Simulation summary

near-interface V_O at Si(001)/SiO2, interface model 3, within a-SiO2, 0.4 Å beyond interface 1, first shell of 2 Si; HSE06 (remark: one site in one model; one charge is only metastable; this method missed its lab check); transition level above valence band of Si (+2/0): -1.14 eV; transition level below conduction band of Si (+2/0): 2.26 eV; transition level above valence band of amorphous SiO2 (+2/0): 2.31 eV; transition level below conduction band of amorphous SiO2 (+2/0): 5.16 eV; transition level above valence band of Si (+1/0): -2.55 eV; transition level below conduction band of Si (+1/0): 3.67 eV
silicon vacancy close to the Si(001)/Si4O5N2 interface, depth 0.6 Å in Si (interface 2), 2 O + 2 Si coordination; HSE06 (remark: one site in one model; one charge is only metastable; includes a wider rearrangement of the stack; the carrier is trapped on other atoms nearby; its rebonding leaves an atom further out short of a bond; this method missed its lab check); transition level above valence band of Si (+2/+1): -0.09 eV; transition level below conduction band of Si (+2/+1): 1.21 eV; transition level above valence band of amorphous Si4O5N2 (+2/+1): 2.12 eV; transition level below conduction band of amorphous Si4O5N2 (+2/+1): 3.88 eV
H at an O vacancy near the interface of a Hf0.5Zr0.5O2/SiO2 stack on Si(001), first SiO2/Hf0.5Zr0.5O2 interface (no. 2), 0.1 Å into the amorphous Hf0.5Zr0.5O2; HISS (remark: one site in one model; a metastable level in HSE06; the passivant doesn't stay bonded at the defect; includes a wider rearrangement of the stack; its depth differs with its charge; the same calculation in HSE06 missed its lab check); transition level above valence band of Si (0/-1): 1.40 eV
H_i close to the Si(001)–HfSiO4 boundary, lower Si(001)/HfSiO4 interface 2, 7.9 Å into the Si, charge +1 bonded to 2 Si, charge -1 bonded to 1 Si; HSE06 (remark: one site in one model; a metastable level; this method missed its lab check); transition level above valence band of Si (+1/0): 0.83 eV; transition level below conduction band of Si (+1/0): 0.29 eV; transition level above valence band of amorphous HfSiO4 (+1/0): 4.09 eV; transition level below conduction band of amorphous HfSiO4 (+1/0): 1.81 eV; transition level above valence band of Si (0/-1): 0.73 eV; transition level below conduction band of Si (0/-1): 0.40 eV